Calculated properties

r²SCAN+D3(BJ)-ATM+SOC run on (110)-oriented ordered Ba₀.₅Sr₀.₂₅Ca₀.₂₅ surface in P4mm, 10.1 Å slab finished: density of states N(E) averaged over approximately EF ± 0.2 eV = 1.385 states/eV per atom
hybrid DFT (HSE06) run on (001)-oriented TiMoSi₄ surface in C2/m, 21.2 Å slab finished: density of states N(E) averaged over approximately EF ± 0.2 eV = 0.355 states/eV per atom
DFT (r2SCAN) run on (100)-oriented ordered Zr₀.₅Ti₀.₅Ge₀.₅Si₁.₅ surface in C2, 4.3 Å slab (remark: doubtful) finished: density of states N(E) averaged over approximately EF ± 0.2 eV = 0.401 states/eV per atom
r²SCAN+SOC run on (110)-oriented Ti₂RuAu surface in P4/mmm, 6.4 Å slab finished: density of states N(E) averaged over approximately EF ± 0.2 eV = 0.831 states/eV per atom
r²SCAN+rVV10 run on (11-20)-oriented ZrNbCGe surface in P-3m1, 8.1 Å slab finished: density of states N(E) averaged over approximately EF ± 0.2 eV = 0.499 states/eV per atom
optPBE-vdW run on Fe₈Zn in I4/mmm finished: density of states N(E) averaged over approximately EF ± 0.2 eV = 0.890 states/eV per atom, spin polarisation of the electronic states near the Fermi level = -15.08 %, largest on-site spin moment = 2.358 μ_B
r²SCAN+D3(BJ)-ATM run on TaMo₂S₆ in Cm finished: density of states N(E) averaged over approximately EF ± 0.2 eV = 0.274 states/eV per atom
vdW-DF2 run on (11-20)-oriented ordered MnCoSi₀.₅Ge₀.₅ surface in P-6m2, 4.0 Å slab finished: density of states N(E) averaged over approximately EF ± 0.2 eV = 1.119 states/eV per atom, spin polarisation of the electronic states near the Fermi level = 3.36 %, largest on-site spin moment = 2.348 μ_B
optB86b-vdW run on BaAuNiSn₂, (100)-oriented slab, thickness ≈ 9 Å, indices referred to the ordered cell, In substituted for the outermost Sn finished: density of states N(E) averaged over approximately EF ± 0.2 eV = 0.625 states/eV per atom
BEEF-vdW run on Ru4Pt3 in I4/mmm, (110) surface, 9.5 Å film finished: density of states N(E) averaged over approximately EF ± 0.2 eV = 1.154 states/eV per atom
hybrid DFT (HSE06) run on (100)-oriented Zr₄Ru surface in I4/m, 11.7 Å slab finished: density of states N(E) averaged over approximately EF ± 0.2 eV = 0.837 states/eV per atom
DFT-PBEsol run on Co4PdNi in Amm2, (010) surface, 5.1 Å film finished: density of states N(E) averaged over approximately EF ± 0.2 eV = 1.246 states/eV per atom, spin polarisation of the electronic states near the Fermi level = -70.89 %, largest on-site spin moment = 1.971 μ_B
DFT-PBEsol run on (101)-oriented tetragonal triuranium silicide surface, 7.3 Å slab finished: density of states N(E) averaged over approximately EF ± 0.2 eV = 2.877 states/eV per atom
vdW-DF-cx run on Pd₂S₃ in Pmmn finished: density of states N(E) averaged over approximately EF ± 0.2 eV = 0.141 states/eV per atom
BEEF-vdW run on (10-10)-oriented CuIn₆Sb₂ surface in P-62m, 6.8 Å slab finished: density of states N(E) averaged over approximately EF ± 0.2 eV = 0.414 states/eV per atom
hybrid DFT (HSE06) run on V₅Mo₂, (100)-oriented slab, approximately 9 Å thick, {332} in cubic notation finished: density of states N(E) averaged over approximately EF ± 0.2 eV = 0.643 states/eV per atom
HSE03 run on (100)-oriented BaMgPtGe₂ surface in I-4m2, 8.8 Å slab finished: density of states N(E) averaged over approximately EF ± 0.2 eV = 0.420 states/eV per atom
PBEsol+SOC run on UCuSb2 in P4/nmm finished: density of states N(E) averaged over approximately EF ± 0.2 eV = 1.563 states/eV per atom, largest on-site spin moment = 1.730 μ_B, largest absolute orbital contribution to an atom's magnetic moment = 2.471 μ_B
r²SCAN+SOC run on Ag2Al in C2/c, (001) surface, 11.5 Å film finished: density of states N(E) averaged over approximately EF ± 0.2 eV = 0.283 states/eV per atom
hybrid DFT (HSE06) run on (110)-oriented ordered Hf₀.₂₅Zr₀.₂₅Ti₀.₅N surface in P4mm, 6.6 Å slab finished: density of states N(E) averaged over approximately EF ± 0.2 eV = 0.241 states/eV per atom
DFT (r2SCAN) run on (100)-oriented TaPd₃ surface in Pmmn, 6.8 Å slab finished: density of states N(E) averaged over approximately EF ± 0.2 eV = 0.435 states/eV per atom
DFT (r2SCAN) run on IrGaGe₂ in Cmcm finished: density of states N(E) averaged over approximately EF ± 0.2 eV = 0.190 states/eV per atom
DFT (r2SCAN) run on V₂Au in C2/m finished: density of states N(E) averaged over approximately EF ± 0.2 eV = 0.948 states/eV per atom
BEEF-vdW run on FeNi3P2 in C2/c, (110) surface, 13.5 Å film finished: density of states N(E) averaged over approximately EF ± 0.2 eV = 0.473 states/eV per atom